{"compound": "wurtzite AlN", "space_group": "P63mc, hexagonal", "system": "hydrogen-zirconium pair (H_i–Zr_Al), q = -1, point group Cs", "method": "PBEsol at r2SCAN's lattice", "mean H–Al distance (defect H to 2 Al neighbours) [Å]": 1.786}
{"compound": "the aqueous cleavage of the Al-N bond of Al(OH)2(H2O)-NH2 (a cluster model of AlN) by H3PO4", "system": "3 further explicit waters, etchant at 1 mol/L, a path on which the metal first binds the new group", "method": "PBE0-D3(BJ)/SMD//B3LYP-D4", "remark": "this method missed its lab check; includes the metal's uptake of water; the metal may hold too few waters", "ΔG of the reactant complex vs. separated reactants (25 °C) [kJ/mol]": -18.7, "activation free energy from the separated reactants to the first transition state (Al–O bond formation) at 25 °C [kJ/mol]": 8.7, "free energy at 25 °C of the intermediate with the bond unbroken and a new non-aqua ligand on the metal centre, relative to the isolated reactants [kJ/mol]": -39.1, "ΔG(TS2, Al–N cleavage + H transfer) vs. separated reactants at 25 °C [kJ/mol]": -4.4, "Gibbs free energy of the product complex relative to the separated reactants at 25 °C [kJ/mol]": -51.1}
{"compound": "bixbyite In2O3", "space_group": "Ia-3", "system": "Li on In's site, C2-symmetric In site, charge +1, 1 unpaired electron, no free-carrier scattering", "method": "HSE06 (partly with r2SCAN force constants) + T-matrix and Boltzmann transport", "remark": "the same calculation in r2SCAN missed its lab check on dopants that give free carriers; the defect's scattering is probably a little low; leaves out scattering by the defect's spin or reorientation; rough, as an atom is too loosely held to be harmonic", "κ_lat(300 K) at a defect concentration of 1×10¹⁷ cm⁻³ [W/(m K)]": 12.8, "κL at 300 K with 1 × 10¹⁸ defects/cm³ [W/(m K)]": 12.7, "phonon thermal conductivity at 300 K and a defect density of 1 × 10¹⁹ cm⁻³ [W/(m K)]": 12.3, "κL at 300 K with 1 × 10²⁰ defects/cm³ [W/(m K)]": 10.0}
{"compound": "low quartz (O2Si)", "system": "potassium-aluminum pair (K_i–Al_Si), charge 0, C1 symmetry, atom: the defect's Al, with 4 O as neighbours", "method": "RPBE at r2SCAN's lattice", "Einstein frequency along the stiffest axis (all other atoms fixed) [cm-1]": 625}
{"compound": "amorphous In-Ga-Zn-O (In:Ga:Zn = 1:1:2)", "system": "O atom (bonded to 1 In and 3 Zn; 3.30 Å from the defect) at an O vacancy holding two H (charge +2; as one H on metal and a hydroxyl; the missing O was bonded to 2 In and 2 Zn; nearest metals Zn at 1.9 Å, In at 2.2 Å, In at 2.5 Å, Zn at 2.6 Å and Ga at 3.3 Å)", "method": "HSE06 on r2SCAN geometries", "remark": "such values missed their lab check; a learned potential made the glass", "electric quadrupole coupling constant C_Q of the O-17 nucleus [MHz]": 3.14}
{"compound": "pristine Al(111)", "system": "Si atom (in SiH2; bonded to 2 H, and to 3 Al of the surface) of the adsorbed product of the step SiH2Cl* → SiH2* + Cl* (earlier: SiH2Cl2 dissociates at its bond to Cl), surface coverage 0.91 nm⁻²", "method": "PBEsol ΔSCF on r2SCAN+rVV10 geometries", "remark": "not checked against measurements; the product may have lower forms", "Si 2p3/2 CLS (reference: Si bonded to 2 H and 2 Cl in SiH2Cl2 gas, adsorbate-free surface WF added) [eV]": -5.22}
{"compound": "orthorhombic antipolar Hf0.25Zr0.75O2 (space group No. 61, Pbca) containing scandium on 6.25% of its cation sites and charge-balancing oxygen vacancies on 1.56% of its O sites", "system": "zero external stress, random alloy modelled by one Zr23Hf7Sc2O63 SQS", "method": "HSE06 on r2SCAN+rVV10 geometries", "remark": "not checked against measurements", "calculated band-gap energy (counting any defect levels) [eV]": 5.08}
{"compound": "dissociation of adsorbed SiCl4 into adsorbed SiCl3 and Cl on Rh(100)", "method": "RPBE//rev-vdW-DF2", "remark": "the saddle is mainly another motion than the bond's breaking; further bonds break past the saddle", "apparent activation barrier, referenced to the gas-phase reactant [eV]": 0.85}
{"compound": "HfZrO4", "space_group": "Pc", "system": "Cr on Hf's site, polar orthorhombic phase, Hf and Zr in alternate (001) planes, charge 0, spin 1, about C1 symmetry, nucleus: O with 1 Cr at 1.96 Å, 1 Hf at 2.03 Å and 1 Zr at 2.15 Å, 1.96 Å from the atom with the most spin", "method": "PBEsol on HSE06 geometries", "isotropic hyperfine parameter a for ¹⁷O [MHz]": 1.57, "¹⁷O anisotropic HFCC A_aniso (A∥ = A_iso + 2A_aniso) [MHz]": 2.43, "¹⁷O NQCC [MHz]": -3.03, "spin density integrated over the atom's Voronoi cell [electrons]": 0.025}
{"compound": "H2O(ads) → OH(ads) + H(ads) on WSi2(112) (tetragonal, Si termination, O precoverage 14.5 nm⁻²)", "system": "1.24 nm² surface supercell", "method": "harmonic transition-state theory on optB88-vdW//rev-vdW-DF2", "remark": "the same calculation in rev-vdW-DF2 missed its lab check on clean surfaces' barriers; the surface itself rearranges; the layer rearranges into a higher form than its reference, and a lower one may exist; the layer has a lower arrangement that the search missed; may include a further rebuilding of the surface; only an estimate, as no saddle converged", "log10 of the forward rate constant in s⁻¹ at 200 °C": -1.8, "log10 of the forward rate constant in s⁻¹ at 300 °C": 0.9, "log10 of the forward rate constant in s⁻¹ at 400 °C": 2.8}
{"compound": "amorphous In-Zn mixed oxide with a molar In-to-Zn ratio of 1:5", "system": "O atom (bonded to 4 Zn at 1.92 to 2.02 Å), undefected host, quenched structure no. 5", "method": "LAK on r2SCAN geometries", "remark": "such values missed their lab check; a learned potential made the glass", "electric quadrupole coupling constant C_Q of the O-17 nucleus [MHz]": 1.47}
{"compound": "wurtzite GaN", "space_group": "P63mc", "system": "F on N's site next to Mn on Ga's site, net spin 4 μB at charge 0 and 5 μB at charge -1", "method": "r2SCAN", "remark": "one charge is never the lowest (negative U); may be a broken-symmetry spin state; it has rearranged away from the named sites; such energies were too low in their lab check", "vertical optical transition energy for electron ionization at q = -1 [eV]": 1.10, "vertical emission energy for radiative capture of a hole by the defect in charge state -1 [eV]": 1.26}